Relaxed structures from a DFT study of these cases:
- a Si vacancy with added H near the interface of SiO2 on the polar faces of 4H-SiC
- a Si vacancy near the interface of SiO2 on the polar faces of 4H-SiC

They can include metastable forms and reference structures, such as a clean host or a free molecule. Learned potentials proposed many of the starting structures, and made any amorphous part.

A periodic cell (C91H9O63Si119, charge -2, net moment 1 μB), relaxed in r2SCAN:
282
Lattice="11.0972 0 0 -0.4268 11.089 0 -0.8096 0.6209 25.9901" pbc="T T T"
C 4.062 4.619 0.494
C 4.936 1.613 0.619
C 3.172 7.617 0.633
C 7.953 1.035 0.725
C 1.878 2.37 0.746
C 0.966 5.291 0.718
C 6.153 6.852 0.699
C 8.267 9.022 0.69
C 2.312 10.55 0.746
C 10.844 0.102 0.756
C 10.003 3.043 0.774
C 7.026 3.88 0.775
C 9.177 6.058 0.806
C 0.176 8.279 0.795
C 5.3 9.803 0.77
Si 3.624 2.88 1.214
Si 2.75 5.84 1.16
Si 6.587 2.163 1.341
Si 5.732 5.119 1.292
Si 7.847 7.315 1.345
Si 4.874 8.075 1.333
Si 1.889 8.809 1.337
Si 7.026 10.313 1.261
Si 4.029 11.031 1.349
Si 1.452 0.65 1.371
Si 0.597 3.568 1.374
Si 8.729 4.309 1.386
Si -0.232 6.575 1.428
Si 9.974 9.49 1.369
Si 9.625 1.356 1.484
C 3.608 2.884 3.146
C 2.738 5.831 3.115
C 1.455 0.658 3.249
C 6.579 2.14 3.226
C 5.714 5.101 3.189
C 7.863 7.31 3.226
C 4.866 8.063 3.212
C 1.89 8.796 3.224
C 9.985 9.511 3.249
C 7.02 10.303 3.181
C 4.021 11.025 3.228
C 9.587 1.377 3.318
C 0.605 3.597 3.251
C 8.722 4.346 3.255
C -0.235 6.561 3.28
Si 5.293 3.375 3.837
Si 2.327 4.112 3.814
Si 4.433 6.331 3.821
Si 1.482 7.061 3.847
Si 6.578 8.562 3.836
Si 6.155 0.418 3.857
Si 3.17 1.167 3.851
Si 0.195 1.885 3.916
Si 8.283 2.621 3.886
Si 10.431 4.833 3.889
Si 7.424 5.585 3.853
Si 9.568 7.794 3.886
Si 3.591 9.297 3.862
Si 0.603 10.016 3.877
Si 8.711 10.741 3.894
C 6.148 0.406 5.745
C 5.29 3.37 5.733
C 2.321 4.114 5.723
C 7.421 5.586 5.739
C 4.43 6.333 5.72
C 1.472 7.064 5.739
C 6.569 8.556 5.729
C 3.162 1.162 5.751
C 0.18 1.888 5.786
C 8.276 2.62 5.761
C 10.423 4.84 5.763
C 9.564 7.798 5.764
C 3.584 9.295 5.752
C 0.598 10.021 5.767
C 8.703 10.745 5.771
Si 1.458 0.659 6.409
Si 9.558 1.385 6.391
Si 6.562 2.127 6.379
Si 3.589 2.882 6.388
Si 0.618 3.619 6.386
Si 8.706 4.349 6.375
Si 5.706 5.1 6.361
Si 2.738 5.832 6.384
Si -0.238 6.569 6.376
Si 7.842 7.319 6.368
Si 4.861 8.059 6.374
Si 1.882 8.79 6.393
Si 9.987 9.523 6.406
Si 6.993 10.268 6.401
Si 4.014 11.016 6.394
C 6.552 2.12 8.25
C 8.704 4.346 8.241
C 5.696 5.103 8.234
C -0.241 6.575 8.245
C 7.834 7.325 8.235
C 1.448 0.662 8.293
C 9.552 1.382 8.253
C 3.583 2.877 8.28
C 0.616 3.621 8.26
C 2.725 5.831 8.274
C 4.854 8.058 8.258
C 1.872 8.79 8.275
C 9.98 9.527 8.282
C 6.987 10.274 8.28
C 4.005 11.013 8.281
Si 6.963 3.85 8.84
Si 9.134 6.104 8.834
Si 7.847 0.913 8.927
Si 4.854 1.644 8.946
Si 1.879 2.393 8.937
Si 10.01 3.094 8.865
Si 4.001 4.601 8.924
Si 1.018 5.34 8.929
Si 6.131 6.825 8.891
Si 3.151 7.558 8.919
Si 0.161 8.294 8.92
Si 8.264 9.042 8.924
Si 5.283 9.779 8.935
Si 2.302 10.515 8.927
Si -0.697 11.255 8.928
C 10.019 3.079 10.719
C 6.95 3.845 10.681
C 9.126 6.106 10.67
C 7.845 0.917 10.807
C 1.871 2.4 10.837
C 3.997 4.602 10.822
C 1.005 5.338 10.837
C 6.118 6.824 10.771
C 3.139 7.557 10.806
C 0.145 8.288 10.806
C 8.255 9.038 10.804
C 5.275 9.777 10.821
C 2.29 10.515 10.807
C -0.708 11.258 10.816
C 4.846 1.643 10.862
Si 8.698 4.345 11.113
Si 1.433 0.662 11.429
Si 5.735 5.089 11.392
Si -0.312 6.559 11.444
Si 7.829 7.298 11.395
Si 1.85 8.79 11.435
Si 9.958 9.528 11.444
Si 9.54 1.407 11.49
Si 6.58 2.154 11.457
Si 3.568 2.891 11.51
Si 0.565 3.612 11.482
Si 2.722 5.839 11.471
Si 4.847 8.055 11.456
Si 6.983 10.27 11.516
Si 3.995 10.986 11.492
C 8.716 4.298 12.833
C 7.973 7.106 13.213
C 1.438 0.665 13.28
C 5.769 5.071 13.26
C 4.77 8.021 13.335
C 1.815 8.793 13.303
C 9.955 9.546 13.315
C 6.996 10.368 13.311
C 6.578 2.187 13.364
C 0.533 3.618 13.434
C 2.737 5.846 13.371
C -0.345 6.542 13.358
C 3.987 10.972 13.399
C 9.558 1.431 13.469
C 3.547 2.91 13.463
H 5.749 8.382 13.685
Si 7.59 5.394 13.807
Si 8.319 2.845 13.891
Si 10.149 4.784 13.877
Si 4.519 6.297 13.923
Si 1.374 7.07 13.925
Si 9.473 7.834 13.928
Si 0.556 10.034 13.908
Si 6.167 0.405 13.957
Si 3.139 1.13 13.964
Si 0.188 1.859 14.016
Si 5.318 3.404 13.953
Si 3.505 9.211 14.022
Si 8.619 10.734 13.984
Si 2.218 4.186 14.058
C 8.667 4.376 15.154
H 1.244 7.148 15.377
O 4.789 6.155 15.547
O 9.226 7.947 15.53
O 6.029 0.582 15.567
O 2.947 1.012 15.595
O 5.5 3.627 15.579
O 3.306 8.951 15.637
O 0.641 10.202 15.553
O 8.638 10.516 15.624
O 0.427 1.648 15.677
O 2.01 4.468 15.684
Si 1.531 0.526 16.238
H 8.636 4.422 16.239
Si 8.408 9.082 16.399
Si 5.208 4.915 16.515
O 6.879 8.716 16.688
Si 6.265 0.938 17.11
H 10.403 1.69 17.05
Si 2.441 5.138 17.108
O 2.5 6.747 17.099
Si 3.18 8.241 17.111
O 7.486 2.005 17.273
O 3.918 4.57 17.43
O 6.327 5.252 17.629
O 4.93 1.677 17.702
O 4.657 8.175 17.695
O 9.192 9.047 17.835
O 1.27 11.487 17.834
O 10.034 1.514 17.929
O 6.189 10.703 17.913
O 2.149 9.076 18.052
Si 5.96 9.068 18.203
O 1.55 4.579 18.345
Si 8.664 2.221 18.354
O 8.889 3.829 18.516
O 9.149 6.512 18.711
Si 1.614 10.316 18.938
Si 8.637 8.044 18.982
O 7.042 8.171 19.109
Si 4.638 2.278 19.174
Si 5.961 5.107 19.241
O 3.058 2.61 19.363
O 5.498 3.586 19.527
Si 8.819 5.129 19.474
Si 1.939 3.713 19.67
H 4.959 6.07 19.685
O 5.094 9.538 19.677
O 8.218 1.541 19.763
O 0.246 10.067 19.765
O 7.331 5.282 20.089
O 2.721 10.653 20.077
O 5.132 1.16 20.219
O 0.583 3.009 20.218
O 9.298 8.509 20.384
Si 4.328 10.676 20.443
O 9.857 4.888 20.694
O 2.461 4.695 20.89
Si -0.87 9.722 20.868
Si 8.727 1.186 21.244
Si -0.466 3.61 21.307
O 9.304 10.996 21.275
O 9.595 2.47 21.751
O 1.071 6.728 21.787
O 4.719 10.562 22.046
O 7.429 0.962 22.213
Si 1.674 5.271 22.181
O -0.135 9.113 22.197
O 0.452 4.228 22.523
Si 0.215 7.667 22.789
Si 5.667 11.485 22.97
O 9.974 6.825 23.214
O 2.563 5.507 23.518
O 5.172 1.488 23.73
O 8.826 4.465 24.091
O 1.151 7.875 24.107
O 4.163 3.681 24.22
O 9.748 2.029 24.327
O 5.101 5.982 24.316
O 3.941 8.176 24.276
O 6.679 8.242 24.283
O 2.383 10.105 24.329
O 8.72 10.362 24.335
O 6.177 10.662 24.271
O -0.003 11.252 24.329
O 2.617 1.584 24.361
Si 9.59 5.881 24.459
Si 3.706 5.154 24.603
Si 4.098 2.168 24.703
Si 5.325 7.507 24.821
Si 2.449 8.554 24.778
Si 7.312 9.674 24.821
Si 1.498 11.316 24.892
Si 9.628 11.623 24.882
Si 8.778 3.125 25.035
O 7.411 2.158 25.313
O -0.102 5.643 25.282
O 8.546 6.759 25.349
H 0.982 3 25.641
H 6.247 4.489 25.671
H -0.654 8.854 25.69
H 4.464 10.434 25.666

A periodic cell (C91H9O63Si119, charge -2, net moment 1 μB), relaxed in r2SCAN:
282
Lattice="11.0972 0 0 -0.4268 11.089 0 -0.8096 0.6209 25.9901" pbc="T T T"
C 4.052 4.626 0.502
C 4.924 1.624 0.641
C 3.163 7.616 0.629
C 7.951 1.033 0.731
C 0.962 5.291 0.724
C 6.149 6.853 0.697
C 8.265 9.019 0.696
C 10.841 0.101 0.758
C 1.876 2.372 0.752
C 10.004 3.043 0.779
C 7.023 3.88 0.772
C 9.173 6.057 0.81
C 0.173 8.279 0.797
C 5.295 9.806 0.776
C 2.308 10.55 0.752
Si 3.616 2.887 1.234
Si 2.744 5.843 1.174
Si 6.587 2.165 1.349
Si 5.729 5.12 1.296
Si 4.869 8.076 1.336
Si 1.885 8.808 1.344
Si 7.023 10.312 1.272
Si 1.45 0.651 1.378
Si 0.596 3.569 1.383
Si 8.727 4.308 1.39
Si -0.235 6.575 1.434
Si 7.844 7.312 1.353
Si 9.973 9.489 1.377
Si 4.025 11.032 1.361
Si 9.623 1.355 1.493
C 2.74 5.832 3.12
C 6.583 2.14 3.23
C 3.609 2.887 3.155
C 5.717 5.101 3.19
C 7.865 7.309 3.229
C 4.868 8.062 3.213
C 1.893 8.795 3.226
C 7.023 10.302 3.186
C 4.024 11.025 3.235
C 1.457 0.658 3.253
C 9.591 1.377 3.323
C 0.608 3.598 3.255
C 8.725 4.346 3.257
C -0.233 6.561 3.282
C 9.988 9.51 3.252
Si 5.298 3.377 3.846
Si 2.329 4.114 3.824
Si 4.438 6.331 3.829
Si 6.581 8.56 3.843
Si 6.16 0.418 3.865
Si 3.173 1.167 3.86
Si 0.199 1.885 3.922
Si 8.287 2.622 3.893
Si 10.434 4.833 3.895
Si 7.427 5.584 3.859
Si 1.485 7.061 3.855
Si 9.57 7.794 3.893
Si 3.595 9.296 3.87
Si 0.606 10.016 3.884
Si 8.715 10.74 3.902
C 6.157 0.406 5.75
C 5.3 3.371 5.738
C 2.331 4.114 5.726
C 7.43 5.585 5.742
C 4.441 6.332 5.723
C 1.481 7.063 5.741
C 6.578 8.554 5.733
C 3.171 1.162 5.754
C 0.188 1.887 5.788
C 8.285 2.62 5.764
C 10.431 4.838 5.765
C 9.572 7.796 5.767
C 3.594 9.293 5.755
C 0.607 10.02 5.769
C 8.711 10.744 5.774
Si 1.468 0.658 6.413
Si 9.566 1.384 6.395
Si 6.573 2.127 6.386
Si 3.6 2.883 6.395
Si 0.627 3.618 6.39
Si 8.715 4.35 6.382
Si 5.718 5.102 6.373
Si 2.75 5.832 6.39
Si -0.229 6.568 6.383
Si 7.852 7.316 6.378
Si 4.872 8.056 6.385
Si 1.893 8.788 6.398
Si 9.996 9.52 6.412
Si 7.003 10.266 6.409
Si 4.024 11.015 6.4
C 8.718 4.346 8.244
C 5.714 5.106 8.244
C -0.225 6.572 8.245
C 7.849 7.322 8.24
C 1.464 0.661 8.291
C 9.565 1.381 8.254
C 6.567 2.119 8.255
C 3.6 2.877 8.283
C 0.631 3.618 8.257
C 2.745 5.83 8.271
C 4.872 8.054 8.264
C 1.889 8.79 8.273
C 9.994 9.525 8.284
C 7.001 10.269 8.287
C 4.019 11.013 8.283
Si 9.149 6.104 8.85
Si 7.86 0.91 8.927
Si 1.896 2.392 8.937
Si 10.026 3.096 8.864
Si 6.979 3.852 8.851
Si 4.022 4.603 8.931
Si 1.04 5.338 8.926
Si 6.153 6.827 8.923
Si 3.169 7.556 8.93
Si 0.182 8.29 8.919
Si 8.279 9.03 8.933
Si 5.292 9.773 8.94
Si 2.316 10.512 8.929
Si -0.681 11.254 8.925
Si 4.869 1.643 8.951
C 10.042 3.079 10.714
C 6.971 3.844 10.691
C 9.146 6.107 10.678
C 7.863 0.92 10.817
C 1.895 2.398 10.834
C 4.026 4.604 10.825
C 1.039 5.331 10.823
C 6.151 6.83 10.799
C 3.167 7.56 10.8
C 0.171 8.285 10.797
C 8.275 9.033 10.812
C 5.287 9.78 10.82
C 2.309 10.515 10.807
C -0.685 11.261 10.807
C 4.866 1.646 10.866
Si 8.722 4.348 11.119
Si 1.454 0.662 11.426
Si 5.762 5.102 11.41
Si -0.279 6.546 11.425
Si 1.879 8.781 11.438
Si 9.986 9.526 11.423
Si 9.567 1.412 11.476
Si 6.594 2.161 11.464
Si 3.59 2.898 11.51
Si 0.591 3.614 11.471
Si 2.754 5.846 11.472
Si 7.856 7.295 11.497
Si 4.883 8.059 11.533
Si 6.992 10.258 11.457
Si 4.009 10.988 11.491
C 8.736 4.29 12.836
C 1.454 0.666 13.281
C 5.811 5.085 13.276
C -0.264 6.517 13.318
C 7.973 7.185 13.301
C 4.788 8.053 13.341
C 1.837 8.798 13.307
C 9.991 9.538 13.281
C 7.027 10.469 13.278
C 6.593 2.187 13.39
C 0.557 3.609 13.421
C 2.782 5.837 13.367
C 3.988 10.982 13.4
C 9.574 1.428 13.452
C 3.569 2.914 13.465
Si 7.651 5.458 13.787
Si 8.344 2.862 13.898
Si 10.184 4.784 13.856
Si 4.578 6.367 13.905
Si 1.427 7.057 13.899
Si 9.554 7.776 13.86
Si 0.585 10.023 13.896
Si 6.125 0.429 13.969
Si 3.146 1.139 13.962
Si 0.206 1.864 14.001
Si 5.334 3.433 13.957
Si 2.24 4.195 14.038
Si 3.563 9.178 14.003
Si 8.705 10.734 13.951
C 8.719 4.386 15.155
H 6.715 8.234 15.219
H 1.282 7.127 15.35
O 9.606 7.935 15.503
O 6.021 0.465 15.593
O 2.943 1.03 15.602
O 5.489 3.623 15.601
O 4.78 6.177 15.558
O 0.647 10.208 15.551
O 8.703 10.47 15.584
O 0.411 1.655 15.674
O 2.003 4.467 15.674
O 3.309 8.956 15.653
O 7.044 8.428 16.115
Si 1.52 0.539 16.22
H 8.71 4.435 16.241
Si 8.575 8.967 16.212
Si 5.184 4.929 16.504
Si 6.204 0.794 17.137
H 10.384 1.729 17.067
Si 2.415 5.137 17.092
O 2.459 6.751 17.127
Si 3.094 8.252 17.095
O 7.429 1.835 17.323
O 3.893 4.577 17.432
O 6.282 5.267 17.651
O 4.872 1.51 17.752
O 4.552 8.205 17.795
O 8.975 9 17.777
O 1.221 11.502 17.831
O 10.007 1.548 17.943
O 6.075 10.483 17.902
O 2.096 9.094 18.076
O 1.51 4.587 18.331
Si 8.602 2.173 18.376
O 8.734 3.789 18.551
Si 5.621 9.092 18.598
O 8.983 6.499 18.724
Si 8.464 8.026 18.947
Si 1.496 10.322 18.931
O 6.853 8.135 19.025
Si 4.556 2.24 19.16
Si 5.874 5.063 19.236
O 2.986 2.6 19.322
O 5.466 3.517 19.468
Si 8.695 5.102 19.495
Si 1.879 3.716 19.651
H 4.838 5.981 19.702
O 0.098 10.03 19.691
O 8.168 1.463 19.775
O 4.904 9.552 19.977
O 7.216 5.263 20.133
O 0.515 3.023 20.2
O 2.538 10.668 20.153
O 4.99 1.171 20.29
O 9.083 8.572 20.336
Si 4.093 10.76 20.643
O 9.776 4.889 20.68
Si -0.985 9.703 20.838
O 2.425 4.666 20.886
Si 8.673 1.174 21.271
Si -0.529 3.619 21.298
O 9.261 10.997 21.321
O 9.522 2.482 21.739
O 1.044 6.713 21.764
O -0.215 9.056 22.118
O 7.356 0.939 22.214
Si 1.642 5.258 22.178
O 4.529 10.667 22.21
O 0.401 4.23 22.506
Si 0.188 7.649 22.77
Si 5.623 11.523 23.055
O 9.957 6.805 23.209
O 2.525 5.516 23.513
O 5.215 1.567 23.827
O 8.827 4.455 24.095
O 1.134 7.902 24.068
O 4.095 3.694 24.221
O 9.759 2.027 24.319
O 5.073 5.982 24.311
O 3.927 8.173 24.27
O 6.666 8.242 24.277
O 2.377 10.105 24.332
O 8.702 10.369 24.332
O 6.156 10.652 24.298
O -0.008 11.235 24.331
O 2.617 1.572 24.362
Si 9.583 5.874 24.469
Si 3.67 5.171 24.61
Si 4.07 2.196 24.748
Si 5.313 7.505 24.823
Si 2.435 8.552 24.775
Si 7.306 9.668 24.835
Si 1.492 11.31 24.904
Si 9.625 11.62 24.887
Si 8.791 3.118 25.045
O 7.436 2.138 25.32
O -0.103 5.656 25.282
O 8.535 6.755 25.349
H 0.984 3.004 25.648
H 6.245 4.488 25.668
H -0.656 8.854 25.692
H 4.454 10.437 25.674

A periodic cell (C91H9O63Si119, charge -1), relaxed in r2SCAN:
282
Lattice="11.0972 0 0 -0.4268 11.089 0 -0.8096 0.6209 25.9901" pbc="T T T"
C 4.058 4.63 0.498
C 4.93 1.628 0.635
C 3.168 7.622 0.625
C 7.956 1.038 0.728
C 1.881 2.378 0.749
C 0.967 5.297 0.719
C 6.154 6.859 0.695
C 8.271 9.024 0.694
C 2.314 10.556 0.749
C 10.846 0.107 0.755
C 10.008 3.047 0.776
C 7.028 3.885 0.771
C 9.179 6.063 0.806
C 0.178 8.285 0.794
C 5.3 9.811 0.773
Si 3.622 2.892 1.224
Si 2.75 5.848 1.163
Si 6.591 2.17 1.341
Si 5.734 5.126 1.289
Si 7.849 7.318 1.345
Si 4.874 8.081 1.328
Si 1.891 8.814 1.336
Si 7.029 10.317 1.262
Si 1.455 0.657 1.371
Si 0.6 3.574 1.375
Si 8.733 4.313 1.383
Si -0.23 6.581 1.427
Si 9.978 9.495 1.37
Si 4.03 11.038 1.353
Si 9.628 1.361 1.486
C 2.744 5.838 3.117
C 6.587 2.146 3.227
C 3.613 2.893 3.152
C 5.722 5.107 3.187
C 7.869 7.315 3.227
C 4.872 8.068 3.21
C 1.897 8.801 3.223
C 7.028 10.308 3.183
C 4.028 11.032 3.232
C 1.462 0.664 3.25
C 9.595 1.383 3.321
C 0.612 3.604 3.253
C 8.729 4.352 3.255
C -0.228 6.567 3.28
C 9.993 9.517 3.25
Si 5.302 3.382 3.837
Si 2.333 4.12 3.815
Si 7.431 5.59 3.85
Si 4.441 6.336 3.818
Si 1.489 7.067 3.845
Si 6.585 8.567 3.832
Si 6.164 0.424 3.856
Si 3.177 1.173 3.851
Si 0.203 1.891 3.915
Si 8.291 2.628 3.885
Si 10.439 4.839 3.887
Si 9.575 7.8 3.884
Si 3.599 9.303 3.86
Si 0.611 10.023 3.875
Si 8.719 10.747 3.894
C 6.161 0.412 5.747
C 5.303 3.375 5.735
C 2.333 4.119 5.725
C 7.433 5.592 5.739
C 4.444 6.338 5.719
C 1.484 7.069 5.739
C 6.582 8.562 5.729
C 3.174 1.168 5.752
C 0.191 1.893 5.788
C 8.288 2.627 5.764
C 10.434 4.846 5.763
C 9.576 7.804 5.764
C 3.597 9.3 5.751
C 0.61 10.027 5.767
C 8.715 10.751 5.773
Si 1.471 0.665 6.404
Si 9.57 1.392 6.388
Si 6.576 2.133 6.377
Si 3.603 2.888 6.385
Si 0.63 3.624 6.382
Si 8.719 4.357 6.372
Si 5.719 5.106 6.358
Si 2.752 5.838 6.378
Si -0.225 6.575 6.372
Si 7.856 7.324 6.363
Si 4.875 8.063 6.369
Si 1.896 8.796 6.386
Si 10 9.528 6.402
Si 7.006 10.274 6.397
Si 4.027 11.022 6.39
C 8.721 4.355 8.245
C 5.715 5.107 8.235
C -0.224 6.58 8.244
C 7.851 7.331 8.234
C 1.467 0.668 8.291
C 9.567 1.39 8.257
C 6.571 2.125 8.256
C 3.602 2.883 8.281
C 0.632 3.625 8.258
C 2.746 5.835 8.268
C 4.874 8.061 8.257
C 1.891 8.797 8.269
C 9.997 9.533 8.284
C 7.004 10.278 8.284
C 4.023 11.019 8.281
Si 6.981 3.857 8.84
Si 9.15 6.113 8.83
Si 7.864 0.917 8.924
Si 4.872 1.649 8.943
Si 1.898 2.399 8.931
Si 10.027 3.104 8.86
Si 4.022 4.607 8.92
Si 1.04 5.345 8.917
Si 6.152 6.827 8.888
Si 3.17 7.562 8.907
Si 0.185 8.3 8.91
Si 8.282 9.044 8.918
Si 5.298 9.782 8.927
Si 2.321 10.52 8.921
Si -0.676 11.263 8.918
C 10.039 3.093 10.721
C 6.973 3.85 10.687
C 9.148 6.117 10.675
C 7.868 0.924 10.825
C 1.895 2.407 10.834
C 4.025 4.608 10.823
C 1.036 5.341 10.823
C 6.15 6.823 10.772
C 3.164 7.562 10.79
C 0.176 8.295 10.797
C 8.276 9.043 10.813
C 5.298 9.783 10.821
C 2.316 10.522 10.805
C -0.681 11.271 10.807
C 4.869 1.649 10.867
Si 8.716 4.358 11.115
Si 1.46 0.67 11.422
Si 5.759 5.094 11.398
Si -0.276 6.561 11.415
Si 7.846 7.302 11.41
Si 1.886 8.793 11.428
Si 9.995 9.538 11.422
Si 9.574 1.42 11.475
Si 6.596 2.166 11.458
Si 3.591 2.9 11.508
Si 0.593 3.622 11.471
Si 2.752 5.848 11.462
Si 4.884 8.052 11.459
Si 7.003 10.283 11.466
Si 4.015 10.992 11.489
C 8.741 4.313 12.839
C 1.467 0.674 13.276
C 5.807 5.072 13.274
C -0.302 6.531 13.313
C 8.008 7.114 13.258
C 4.767 7.995 13.288
C 1.867 8.798 13.301
C 10 9.56 13.283
C 7.023 10.387 13.33
C 9.584 1.446 13.45
C 6.606 2.195 13.38
C 0.559 3.623 13.424
C 2.769 5.848 13.36
C 4.015 10.984 13.405
C 3.573 2.917 13.466
Si 7.615 5.405 13.846
H 6.773 9.405 13.755
Si 8.348 2.858 13.899
Si 10.185 4.791 13.87
Si 4.577 6.319 13.928
Si 1.42 7.073 13.909
Si 9.577 7.838 13.924
Si 0.605 10.04 13.904
Si 6.158 0.459 13.975
Si 3.158 1.142 13.97
Si 0.218 1.871 14.009
Si 5.336 3.416 13.968
Si 3.585 9.206 14.032
Si 8.715 10.772 13.991
Si 2.242 4.195 14.053
C 8.707 4.38 15.163
H 1.264 7.135 15.357
O 9.633 7.97 15.528
O 0.686 10.214 15.547
O 6.026 0.514 15.585
O 2.959 1.037 15.604
O 5.511 3.628 15.598
O 4.765 6.154 15.558
O 3.34 8.939 15.649
O 8.745 10.501 15.599
O 0.431 1.658 15.671
O 2.004 4.476 15.675
O 7.057 8.418 15.968
Si 1.538 0.544 16.235
H 8.681 4.424 16.248
Si 8.492 8.969 16.229
Si 5.194 4.922 16.524
Si 6.237 0.803 17.14
H 10.397 1.714 17.086
Si 2.42 5.135 17.106
O 2.47 6.749 17.11
Si 3.122 8.244 17.11
O 7.469 1.838 17.307
O 3.896 4.564 17.428
O 6.294 5.262 17.654
O 4.91 1.525 17.757
O 4.578 8.185 17.79
O 9.025 9.028 17.776
O 1.243 11.504 17.837
O 6.103 10.479 17.865
O 10.035 1.547 17.968
O 2.117 9.1 18.059
O 1.519 4.581 18.337
Si 8.625 2.179 18.382
O 8.759 3.798 18.528
Si 5.671 9.08 18.562
O 9.023 6.5 18.701
Si 8.507 8.033 18.921
Si 1.52 10.318 18.939
O 6.892 8.125 19.007
Si 4.585 2.244 19.172
O 3.014 2.604 19.321
Si 5.909 5.069 19.252
O 5.49 3.526 19.479
Si 8.735 5.111 19.48
Si 1.899 3.709 19.662
H 4.872 5.989 19.71
O 0.126 10.029 19.697
O 8.169 1.481 19.777
O 4.95 9.557 19.939
O 7.258 5.269 20.127
O 2.577 10.656 20.142
O 0.543 3.006 20.208
O 5.018 1.169 20.294
O 9.114 8.556 20.328
Si 4.134 10.747 20.627
O 9.815 4.882 20.662
Si -0.971 9.699 20.832
O 2.44 4.671 20.886
Si 8.685 1.175 21.268
Si -0.506 3.612 21.297
O 9.269 10.995 21.301
O 9.54 2.48 21.736
O 1.055 6.717 21.763
O -0.204 9.064 22.122
O 7.374 0.94 22.217
Si 1.652 5.263 22.176
O 4.564 10.643 22.196
O 0.417 4.23 22.506
Si 0.196 7.653 22.766
Si 5.637 11.519 23.048
O 9.964 6.808 23.204
O 2.536 5.52 23.512
O 5.213 1.558 23.811
O 8.828 4.462 24.094
O 1.139 7.904 24.069
O 4.113 3.697 24.219
O 9.761 2.033 24.318
O 5.085 5.987 24.31
O 3.934 8.178 24.268
O 6.674 8.247 24.276
O 2.385 10.111 24.329
O 8.711 10.371 24.331
O 6.165 10.66 24.304
O -0.002 11.242 24.328
O 2.62 1.581 24.36
Si 9.588 5.88 24.463
Si 3.682 5.174 24.603
Si 4.078 2.197 24.737
Si 5.32 7.511 24.817
Si 2.44 8.557 24.767
Si 7.314 9.671 24.83
Si 1.498 11.317 24.896
Si 9.63 11.625 24.881
Si 8.792 3.124 25.039
O 7.436 2.146 25.318
O -0.099 5.657 25.281
O 8.545 6.763 25.348
H 0.988 3.01 25.644
H 6.25 4.494 25.666
H -0.651 8.859 25.689
H 4.459 10.442 25.671
